## amorphous In-Zn oxide (In:Zn = 1:3), Zn atom (neighbours O at 1.88, 1.93 and 1.94 Å; nearest metal Zn at 3.01 Å; 2.13 Å from the defect) at an O vacancy (charge +2; the missing O was bonded to 4 Zn; nearest metals Zn at 1.8 Å, Zn at 1.9 Å, Zn at 2.0 Å, Zn at 2.1 Å and Zn at 3.0 Å)
LAK on r2SCAN geometries results
remark: such values missed their lab check; a learned potential made the glass
quadrupole coupling C_Q of ⁶⁷Zn: 51.3 MHz
field-gradient asymmetry η: 0.33

## In-Zn-O in the amorphous phase (In:Zn at. ratio 1:1), Zn atom (bonded to 4 O; 3.26 Å from the defect) at an O vacancy with one H 4.1 Å away (charge -1; as H on metal; the missing O was bonded to 2 In and 2 Zn; the metals nearest to the vacant site are Zn at 1.6 Å, In at 1.8 Å, In at 2.5 Å, In at 3.1 Å and Zn at 3.3 Å)
HSE06 on r2SCAN geometries results
remark: such values missed their lab check; a learned potential made the glass; metals trap two of the electrons, and in HSE06 such forms are almost never as stable as charge +1
quadrupole coupling C_Q of ⁶⁷Zn: 19.8 MHz

## Ga-Zn-O in the amorphous phase (Ga:Zn at. ratio 1:1), Zn atom (bonded to 4 O; 3.80 Å from the defect) at an O vacancy holding two H (charge +2; as one H on metal and a hydroxyl; the missing O was bonded to 2 Ga and 1 Zn; nearest metals Zn at 1.7 Å, Ga at 1.8 Å, Ga at 3.0 Å, Ga at 3.1 Å and Ga at 3.6 Å)
HSE06 on r2SCAN geometries results
remark: such values missed their lab check; a learned potential made the glass; includes a lasting rearrangement of the glass
quadrupole coupling C_Q of ⁶⁷Zn: 15.3 MHz

## amorphous InGaZnO_x (In/Ga/Zn molar ratio 1/3/6), Zn atom (bonded to 4 O at 1.96 to 2.07 Å), defect-free, melt-quenched sample 6
LAK on r2SCAN geometries results
remark: such values missed their lab check; a learned potential made the glass; the sign means little, as η is near 1
quadrupole coupling C_Q of ⁶⁷Zn: 17.0 MHz

## Ga-Zn-O in the amorphous phase (Ga:Zn at. ratio 2:1), Zn atom (bonded to 4 O; 3.07 Å from the defect) at interstitial H (charge -1; as a hydroxyl; nearest metals Ga at 2.4 Å, Zn at 2.5 Å, Zn at 3.1 Å, Ga at 3.1 Å and Zn at 3.2 Å)
r²SCAN results
remark: such values missed their lab check; a learned potential made the glass; it may ionize in a larger cell; metals trap two of the electrons; the sign means little, as η is near 1
quadrupole coupling C_Q of ⁶⁷Zn: 23.6 MHz
field-gradient asymmetry η: 0.90

## Ga-Zn-O in the amorphous phase (Ga:Zn at. ratio 1:5), Zn atom (bonded to 5 O; to 4 O without the defect; 2.35 Å from the defect) at interstitial H (charge -1; as a hydroxyl; nearest metals Zn at 2.3 Å, Zn at 2.3 Å, Zn at 2.4 Å, Zn at 2.4 Å and Zn at 2.5 Å)
HSE06 on r2SCAN geometries results
remark: such values missed their lab check; a learned potential made the glass; it may ionize in a larger cell; metals trap two of the electrons, and in HSE06 such forms are almost never as stable as charge +1; includes a lasting rearrangement of the glass
quadrupole coupling C_Q of ⁶⁷Zn: 12.4 MHz

## amorphous In-Zn oxide (In:Zn = 1:5), Zn atom (bonded to 4 O; 3.76 Å from the defect) at an O vacancy holding two H (charge 0; as two H on metals; the missing O was bonded to 2 In and 2 Zn; nearest metals Zn at 2.1 Å, Zn at 2.1 Å, In at 2.2 Å, In at 2.8 Å and Zn at 3.2 Å)
HSE06 on r2SCAN geometries results
remark: such values missed their lab check; a learned potential made the glass
quadrupole coupling C_Q of ⁶⁷Zn: 25.2 MHz

## Ga-Zn-O in the amorphous phase (Ga:Zn at. ratio 1:2), Zn atom (bonded to 4 O; to 3 O without the defect; 3.29 Å from the defect) at an O vacancy (charge +2; the missing O was bonded to 3 Zn; nearest metals Zn at 2.1 Å, Zn at 2.7 Å, Zn at 2.7 Å, Ga at 3.2 Å and Zn at 3.3 Å)
r²SCAN results
remark: such values missed their lab check; a learned potential made the glass; includes a lasting rearrangement of the glass
quadrupole coupling C_Q of ⁶⁷Zn: 29.6 MHz
field-gradient asymmetry η: 0.43